Computed values

compound	case	functional	remark	result
non-crystalline Ga-Zn oxide of metal composition Ga:Zn = 5:1	O atom (bonded to 3 Ga; 3.18 Å from the defect) at an O vacancy (charge 0; the missing O was bonded to 3 Ga; nearest metals Ga at 1.6 Å, Ga at 1.7 Å, Ga at 2.1 Å, Zn at 2.8 Å and Ga at 3.0 Å)	r²SCAN	such values missed their lab check; a learned potential made the glass	nuclear quadrupole coupling constant C_Q of ¹⁷O 3.70 MHz; asymmetry parameter η of the electric field gradient tensor 0.58
non-crystalline Ga-Zn oxide of metal composition Ga:Zn = 1:1	O atom (of a hydroxyl; neighbours Ga at 1.86 Å (which has 4 O), Zn at 1.97 Å (4 O); H at 0.986 Å; 0.99 Å from the defect) at interstitial H (charge +1; as a hydroxyl; nearest metals Ga at 2.4 Å, Zn at 2.4 Å, Ga at 2.7 Å, Ga at 2.7 Å and Zn at 2.9 Å)	LAK on r2SCAN geometries	such values missed their lab check; a learned potential made the glass; includes a lasting rearrangement of the glass	nuclear quadrupole coupling constant C_Q of ¹⁷O 7.02 MHz; asymmetry parameter η of the electric field gradient tensor 0.63
amorphous phase of In-Ga-Zn-O with 1:4:1 cation stoichiometry	O atom (neighbours Ga at 1.80 Å (which has 3 O), Ga at 1.95 Å (5 O), Zn at 1.95 Å (4 O); 2.7 Å from the defect) at an O vacancy (charge +2; the missing O was bonded to 1 In, 1 Ga and 1 Zn; nearest metals Ga at 2.4 Å, Zn at 2.6 Å, In at 2.6 Å, Ga at 2.8 Å and Ga at 2.9 Å)	LAK on r2SCAN geometries	such values missed their lab check; a learned potential made the glass	nuclear quadrupole coupling constant C_Q of ¹⁷O 6.41 MHz; asymmetry parameter η of the electric field gradient tensor 0.46
amorphous phase of In-Ga-Zn-O with 2:3:1 cation stoichiometry	O atom (bonded to 2 Ga and 1 Zn at 1.84 to 2.14 Å), pristine structure from quench run 4	LAK on r2SCAN geometries	such values missed their lab check; a learned potential made the glass	nuclear quadrupole coupling constant C_Q of ¹⁷O 3.50 MHz
amorphous In-Ga-Zn oxide (In:Ga:Zn = 3:2:1)	O atom (bonded to 1 In, 1 Ga and 1 Zn at 1.84 to 2.15 Å), defect-free, quenched sample 7	LAK on r2SCAN geometries	such values missed their lab check; a learned potential made the glass	nuclear quadrupole coupling constant C_Q of ¹⁷O 3.67 MHz
non-crystalline In-Ga oxide of metal composition In:Ga = 1:2	O atom (bonded to 1 In and 2 Ga; 3.16 Å from the defect) (the higher in coupling of 2 such) at interstitial H (charge +1; as a hydroxyl; nearest metals Ga at 2.5 Å, In at 2.9 Å, In at 2.9 Å, Ga at 3.0 Å and Ga at 3.2 Å)	HSE06 on r2SCAN geometries	such values missed their lab check; a learned potential made the glass; the structure isn't a minimum in HSE06	nuclear quadrupole coupling constant C_Q of ¹⁷O 5.42 MHz
amorphous phase of In-Ga-Zn-O with 2:1:3 cation stoichiometry	O atom (bonded to 1 In, 2 Ga and 1 Zn at 1.83 to 2.40 Å), pristine structure from quench run 6	r2SCAN with semicore states	such values missed their lab check; a learned potential made the glass	nuclear quadrupole coupling constant C_Q of ¹⁷O 3.21 MHz
non-crystalline In-Zn oxide of metal composition In:Zn = 2:1	O atom (neighbours Zn at 1.94 Å (which has 4 O), In at 2.05 Å (4 O), In at 2.10 Å (5 O); 3.28 Å from the defect) at an O vacancy holding one H (charge +1; as H on metal; the missing O was bonded to 1 In and 2 Zn; nearest metals Zn at 1.9 Å, In at 1.9 Å, Zn at 2.4 Å, In at 3.4 Å and In at 3.5 Å)	HSE06 on r2SCAN geometries	such values missed their lab check; a learned potential made the glass; the sign means little, as η is near 1	nuclear quadrupole coupling constant C_Q of ¹⁷O -3.39 MHz; asymmetry parameter η of the electric field gradient tensor 0.98
amorphous phase of In-Ga-Zn-O with 3:1:1 cation stoichiometry	O atom (bonded to 2 In and 1 Ga at 1.83 to 2.08 Å), pristine structure from quench run 5	r2SCAN with semicore states	such values missed their lab check; a learned potential made the glass	nuclear quadrupole coupling constant C_Q of ¹⁷O 5.33 MHz
amorphous Ga2O3	O atom (bonded to 3 Ga; 2.29 Å from the defect) at interstitial H (charge -1; as a hydroxyl; nearest metals Ga at 2.4 Å, Ga at 2.5 Å, Ga at 2.8 Å, Ga at 3.0 Å and Ga at 3.0 Å)	r²SCAN	such values missed their lab check; a learned potential made the glass; metals trap two of the electrons; includes a lasting rearrangement of the glass	nuclear quadrupole coupling constant C_Q of ¹⁷O 5.89 MHz; asymmetry parameter η of the electric field gradient tensor 0.35
amorphous In-Ga oxide (In:Ga = 3:1)	O atom (bonded to 2 In and 1 Ga at 1.95 to 2.08 Å), defect-free, quenched sample 5	r2SCAN with semicore states	such values missed their lab check; a learned potential made the glass	nuclear quadrupole coupling constant C_Q of ¹⁷O 5.54 MHz
amorphous phase of In-Ga-Zn-O with 10:1:1 cation stoichiometry	O atom (bonded to 2 In and 2 Zn; 3.84 Å from the defect) at interstitial H (charge -1; as a hydroxyl; nearest metals In at 2.7 Å, In at 2.8 Å, Zn at 2.9 Å, In at 3.2 Å and In at 3.3 Å)	HSE06 on r2SCAN geometries	such values missed their lab check; a learned potential made the glass; it may ionize in a larger cell; metals trap two of the electrons, and in HSE06 such forms are almost never as stable as charge +1	nuclear quadrupole coupling constant C_Q of ¹⁷O -2.49 MHz
non-crystalline In-Zn oxide of metal composition In:Zn = 5:1	O atom (bonded to 4 In at 2.12 to 2.38 Å) (the higher in coupling of 2 such), pristine structure from quench run 7	r2SCAN with semicore states	such values missed their lab check; a learned potential made the glass	nuclear quadrupole coupling constant C_Q of ¹⁷O -1.26 MHz
amorphous Ga-Zn oxide (Ga:Zn = 2:1)	O atom (bonded to 3 Ga; 3.61 Å from the defect) at interstitial H (charge -1; as a hydroxyl; nearest metals Ga at 2.4 Å, Zn at 2.5 Å, Zn at 2.6 Å, Zn at 2.6 Å and Ga at 2.7 Å)	r²SCAN	such values missed their lab check; a learned potential made the glass; metals trap two of the electrons; includes a lasting rearrangement of the glass	nuclear quadrupole coupling constant C_Q of ¹⁷O 6.14 MHz; asymmetry parameter η of the electric field gradient tensor 0.37
amorphous phase of In-Ga-Zn-O with 1:3:6 cation stoichiometry	O atom (neighbours Ga at 1.82 Å (which has 4 O), Ga at 1.85 Å (4 O), Zn at 2.16 Å (3 O); 2.55 Å from the defect) at an O vacancy holding one H (charge -1; as H on metal; the missing O was bonded to 4 Zn; nearest metals Zn at 1.6 Å, Zn at 1.8 Å, Zn at 1.8 Å, Zn at 2.3 Å and Zn at 3.1 Å)	LAK on r2SCAN geometries	such values missed their lab check; a learned potential made the glass; metals trap two of the electrons, and in HSE06 such forms are almost never as stable as charge +1	nuclear quadrupole coupling constant C_Q of ¹⁷O 4.77 MHz; asymmetry parameter η of the electric field gradient tensor 0.32
non-crystalline In-Zn oxide of metal composition In:Zn = 1:2	O atom (bonded to 1 In and 3 Zn; 2.90 Å from the defect) at an O vacancy (charge 0; the missing O was bonded to 4 Zn; nearest metals Zn at 1.6 Å, Zn at 1.7 Å, Zn at 1.8 Å, Zn at 2.4 Å and Zn at 3.4 Å)	r²SCAN	such values missed their lab check; a learned potential made the glass	nuclear quadrupole coupling constant C_Q of ¹⁷O 1.99 MHz; asymmetry parameter η of the electric field gradient tensor 0.39